HSE06 gives bromine incorporated on the iodine sublattice (site 1 of 2) in CsRb₂YI₆ (No. 146) (sublattice concentration 1/18) a computed width of the largest electronic gap close to E_F of 4.704 eV and a computed HOMO-LUMO gap of 4.704 eV.
HSE06+D3 predicts that a two-dimensional structure of AlIn₂Se₃ (No. 1) (2-layer slab) has an E_vac − E_CBM of 3.85 eV.
HSEsol predicts that the (110) surface of Pb4GeTe5 (I4) (21.3 Å film) has a computed min. direct gap of 1.370 eV.
r2SCAN gives the (001) facet of MgAu₆Zn₅ (No. 71) (13.1-Å-thick slab) a surface formation energy of 0.93 J m-2.
PBEsol gives Li₂Bi₂SeS (No. 6) a mean atomic volume of 25.1 Å^3/atom.
r2SCAN predicts that Sc₆BiSb₃Te₂ (No. 5) has a crystal density of 5.888 g/cc, a mean nearest-neighbour distance of 2.921 Å, a cell parameter a of 7.244 Å, a length of lattice vector b of 12.55 Å, a c-axis length of 7.237 Å and a lattice angle β of the conventional cell of 109.5 °.
PBEsol gives the (112̄0) facet of Sr₂CuGa (No. 160) (4.3-Å-thick slab) a WF of 2.85 eV.
PBEsol predicts that V₅RhPt₄ (No. 123) has an enthalpy of formation of -0.54 eV atom⁻¹.
r2SCAN+rVV10 predicts that KH₄MnO₂Cl₃ (No. 2) has a maximum local spin moment of 4.402 Bohr magnetons.
HSE06 predicts that the (100) facet of Mg₃Hf₂TiN₆ (No. 12) (13.2-Å-thick slab) has a computed min. direct gap of 2.034 eV.
HSE06 predicts that sulfur incorporated on the chlorine sublattice (4-fold site) in potassium trichloride (No. 2) (sublattice concentration 1/24) has a computed width of the largest electronic gap close to E_F of 2.078 eV, a computed HOMO-LUMO gap of 2.078 eV, a net μ_spin per cell of 1 Bohr magnetons and a maximum local spin moment of 0.467 Bohr magnetons.
r2SCAN gives the (100) facet of sodium nickel oxide (No. 59) (8.4-Å-thick slab) a magnetic moment of 0.40 Bohr magnetons per atom.
r2SCAN gives SrAg2Te2 (I4/mmm) an enthalpy of formation of -0.80 eV atom⁻¹.
r2SCAN gives the (100) surface of MgNiP (P4/nmm) (7.5 Å film) a surface formation energy of 1.13 J m-2.
r2SCAN gives magnesium incorporated on the niobium sublattice in niobium monoxide (No. 221) (sublattice concentration 1/12) a cell parameter a of 4.211 Å, a ⟨d⟩ from the doped site to its 4 NNs of 2.114 Å and a relative variation of the volume per atom of -0.465 %.
r2SCAN predicts that the (101̄0) facet of ZrAu₂Al (No. 194) (3.8-Å-thick slab) has a WF of 4.00 eV.